{"formula": "hydroxylated α-Al2O3 (0001) facet with bridge-bonded OH at a surface concentration of 15.3/nm²", "case": "Al atom (bonded to 3 O, and to O of the surface) of intact adsorbed Al(OiPr)3, coverage 0.73 per nm²", "xc": "r²SCAN on r²SCAN+rVV10 geometries", "Bader effective charge of aluminum in the ground state [e]": 2.48, "Al Bader charge (core-hole state, incl. hole charge) [e]": 2.96, "gain in QTAIM electron population of the adsorbate due to the core hole (exaggerates the charge transfer)": 0.17}
{"formula": "clean AlN(10-10) surface", "case": "surface Al atom (bonded to H and 3 N; 0.1 Å above the adsorbate-free surface's top heavy atom; one of 2 alike) beside reacted Si2H6 (split into H4Si2 (on N) and 2 × H (on Al)), coverage 1.08 per nm²", "xc": "r²SCAN on r²SCAN+rVV10 geometries", "remark": "other products may be lower", "Bader effective charge of aluminum in the ground state [e]": 2.35, "Al Bader charge (core-hole state, incl. hole charge) [e]": 2.53}